DFT results

Q: What does r2SCAN on HSE06 geometries give for a Co–C defect pair (Co_i–C_Si) in Si (charge 0, spin 1/2, about C2v symmetry, nucleus: Si with 4 Si at 2.35 to 2.46 Å and 1 Co at 2.66 Å, 2.66 Å from the atom with the most spin, mean of 4 alike)?
A: The Voronoi spin population of the atom is -0.015 electrons.

Q: What does PBEsol on HSE06 geometries give for interstitial C (C_i) in 4H-SiC (P63mc) (4H polytype, charge 0, spin 1, about Cs symmetry, nucleus: Si with 4 C at 1.85 to 1.89 Å, 5.33 Å from the atom with the most spin, mean of 4 alike)?
A: The Voronoi spin population of the atom is 0.016 electrons.